(0 0 1)-oriented gamma-AlLiO2 surface, thickness t = 6.3 Å by WC → electron affinity 2.52 eV
alpha-GeTe (R3m), neutral Ge interstitial, 32-atom cell by PBEsol → greatest distance moved by any host atom 0.455 Å
BN (Fmm2), isolated sheet, 4-layer stack by rev-vdW-DF2 → cleaving energy 0.39 J m⁻²
BiSb5Se3Te6 (Cm), sheet, 1 layer by PBEsol+D3 (remark: doubtful: it includes the strain energy of another functional's geometry) → formation enthalpy -0.12 eV per atom
(1 1 0)-oriented rock-salt MgO surface, thickness t = 12.0 Å by PBEsol (remark: doubtful: it includes the strain energy of another functional's geometry) → surface energy per unit area 2.31 J m⁻² [experiment: MgO (Fm-3m): mean surface energy 1 J/m² (298 K, in vacuum or inert gas)]
hexagonal GeO2, point defect N(O), 1/18 substitution by PBE0@PBE → theoretical E_gap (HOMO-LUMO) 3.965 eV, total spin magnetic moment of the cell 1 μ_B, largest atomic spin magnetic moment 0.307 μ_B
As2CaPd2 (I4/mmm) by PET-MAD-S 1.6 (machine-learned potential) → volume 18.9 A^3/atom
F2Fe2O8STe (C2), point defect Ni(Fe), 1/4 substitution by r2SCAN+rVV10 (remark: doubtful: it includes the strain energy of another functional's geometry) → energy of substitution 2.41 eV
(0 1 0)-oriented Ge2N4Si surface (P21/m), thickness t = 4.5 Å by PET-OMat-S+D3(BJ) (machine-learned potential) → surface energy per unit area 2.54 J m⁻²
Y2TaNbO8 (Immm) by MACE-MPA-0 (machine-learned potential) → Debye temperature derived from elastic moduli 488.1 K
(11-20)-oriented α-Bi2Mg3 surface (P-3m1), thickness t = 7.0 Å by PBEsol → average nearest-neighbour interatomic distance 2.931 Å, geometric slab thickness excluding atomic radii 5.103 Å, minimum interatomic distance 2.901 Å
CoSSb (P213), point defect P(S), 1/16 substitution by r2SCAN → energy of substitution 1.02 eV
In4TeSeS2 (P3m1), Bi substituting for Te, 1 in 4 by PET-OMat-S (machine-learned potential) (remark: doubtful: it includes the strain energy of another functional's geometry) → energy of substitution 1.31 eV
Al3As2Sb (Cmc21) by PET-MAD-S 1.6 (machine-learned potential) → bulk modulus K 62 GPa
CSi (Amm2), point defect Ga(Si) (next to 4 C), +3% biaxial strain in the (001) plane (indexed on the ordered cell), 1 in 16 by PBEsol → lattice parameter a 3.180 Å, unit cell dimension b 6.475 Å, unit-cell edge length c 8.879 Å, average distance from the impurity site to the 4 nearest atoms 2.112 Å, change in cell volume per atom 0.838 %
(1 0 0)-oriented Cd2MgS3 surface (Pmn21), thickness t = 4.1 Å by r2SCAN → ionisation energy 6.48 eV
rock-salt BaS by PBE → theoretical band gap 2.07 eV [experiment: band gap 3.78 eV (rock salt, indirect)]
GeSe4Sn (P-3m1), point defect Sn(Se) (q = 0) (next to 3 Sn), calculated in a cell of 24 atoms by r2SCAN+D3(BJ) → DOS within ~0.4 eV of E_F 0.327 states/eV per atom
GaTh2 (I4/mcm), point defect Si(Ga), 1/8 substitution by r2SCAN+D4 → DOS within ~0.4 eV of E_F 0.953 states/eV per atom
CuPt-ordered AsGa2P, point defect Ga(i) (q = 0), 28-atom supercell, referenced to the pure elements by PW91 (remark: doubtful: it includes the strain energy of another functional's geometry) → formation enthalpy 3.20 eV
Al3N6Sc2Y (Cm) by AM05 → theoretical band gap 0.95 eV
C3HfTi2 (Immm) by WC (remark: doubtful: it includes the strain energy of another functional's geometry) → mixing enthalpy with respect to Fm-3m TiC and Fm-3m HfC 52.49 meV/atom
(0001)-oriented hexagonal close-packed Ni surface, thickness t = 8.0 Å by r2SCAN (remark: doubtful: the cells may be in different spin or electronic states, so their differences needn't come from the stated change) → WF 5.26 eV [experiment: Ni (Fm-3m): work function 5.04 eV]
Al5Ti3 (Pmmm), point defect V(Ti) (q = 0) (next to 10 Al and 2 Ti), 32-atom cell, Al-rich growth conditions by PBE (remark: doubtful: it includes the strain energy of another functional's geometry) → formation enthalpy 0.81 eV
(0 1 0)-oriented AsMo2P surface (Pmc21), thickness t = 6.4 Å by PBE → WF 3.44 eV
(0 0 1)-oriented Fe2Mn surface (I4/mmm), thickness t = 10.6 Å by MACE-MPA-0 (machine-learned potential) → surface energy per unit area 2.76 J m⁻²
Ga4MgO8Zn (F-43m) by PBE+D3 → electron band mass 0.26 m_0
(11-20)-oriented C2SiZr surface (P63mc), thickness t = 6.6 Å by PBE (remark: doubtful: it includes the strain energy of another functional's geometry) → surface energy per unit area 1.22 J m⁻²
(1 0 0)-oriented CHfZr surface (Pmn21), thickness t = 8.3 Å by r2SCAN → WF 3.11 eV
(1 0 0)-oriented AlAs3Ga2 surface (Imm2), thickness t = 4.0 Å by r2SCAN → electron affinity 3.59 eV
MgO2Zn (Cm), point defect In(Zn), in-plane biaxial strain of -1.5%, (10-10) orientation (pseudocubic {211}), 1-in-9 substitution by r2SCAN+D3(BJ) (remark: doubtful: it includes the strain energy of another functional's geometry) → energy of substitution 1.46 eV
B1 SbY by PBEsol → theoretical band gap 0.00 eV